- monoclinic Al₂SiO₅ (C2): r2SCAN meta-GGA shear modulus 40 GPa, modulus of elasticity in tension 101 GPa; vs experiment: Al2SiO5 (sillimanite, Pnma): shear modulus 92.9 GPa, Young's modulus 235.9 GPa
- V3W2B4C3 (P-6m2): r2SCAN meta-GGA shear modulus 271 GPa, modulus of elasticity in tension 639 GPa
- Sc3BeC2H2F (P63mc): r2SCAN meta-GGA shear modulus 89 GPa, modulus of elasticity in tension 214 GPa
- Cr2SiO4 (P42/mcm): r²SCAN+U shear modulus 49 GPa, modulus of elasticity in tension 128 GPa
- tetragonal SrYCuFeO₅ (P4/nmm): r²SCAN+U shear modulus 65 GPa, modulus of elasticity in tension 170 GPa
- CuO2 (Pnnm): r²SCAN+U shear modulus 48 GPa, modulus of elasticity in tension 128 GPa
- triclinic Fe₂MoO₆ (P-1): r²SCAN+U shear modulus 28 GPa, modulus of elasticity in tension 71 GPa
- tetragonal Ba₄Mn₂TiSbO₁₁ (I4₁md): r2SCAN meta-GGA shear modulus 80 GPa, modulus of elasticity in tension 197 GPa
- trigonal LiFeAlH₆ (P31c): r2SCAN meta-GGA shear modulus 33 GPa, modulus of elasticity in tension 81 GPa
- cubic Laves phase lanthanum dialuminide: r2SCAN meta-GGA shear modulus 48 GPa, modulus of elasticity in tension 118 GPa
- orthorhombic Ba₂IrO₃N (Immm): r2SCAN meta-GGA shear modulus 65 GPa, modulus of elasticity in tension 166 GPa
- LaRhSb (Pnma): r2SCAN meta-GGA shear modulus 38 GPa, modulus of elasticity in tension 101 GPa